| formula | space group | system | method | result |
|---|---|---|---|---|
| CdPbP2 | I-42d | on the lattice of CdGeP2 | r²SCAN | calculated smallest direct gap 0.329 eV |
| In3Ga3S3TeSe2 | P31m | - | rVV10 | shear modulus (Hill average) 14.76 GPa; Young's modulus (Hill average) 37.87 GPa; highest zone-centre vibration of the computed cell 269.3 cm⁻¹; energy of mixing from InGaSSe and InGaSTe in the P3m1 structure 0.058 meV/atom; Poisson's ratio (Hill average) 0.283 |
| La-Ni-Cu compound LaNi3Cu2 | P6/mmm | - | HSE06 | density of states within about 0.2 eV of the Fermi level 0.310 states/eV per atom |
| lanthanum yttrium oxide La3YO | Pm-3m | - | LDA | volume 26 Å³/atom |
| InAl3N4 | R3m | +1.2% biaxial strain in the (0001) plane | TASK | calculated smallest direct gap 2.400 eV |
| ZnCd3S4 | Pm-3m | - | r²SCAN | density 5.678 g/cm³; mean distance to the nearest neighbour 2.687 Å; lattice constant a 5.374 Å; mean distance from Cd to its 6 nearest neighbours 2.687 Å; mean distance from Zn to its 6 nearest neighbours 2.687 Å |
| Ta2V4CN2 | C2 | - | SevenNet-0 (machine-learned potential) | bulk modulus 227 GPa |
| barium copper boride BaCu3B2 | P6/mmm | - | PET-MAD-S 1.6 (machine-learned potential) | lowest optical phonon at the zone centre (negative if imaginary) 56.85 cm⁻¹ |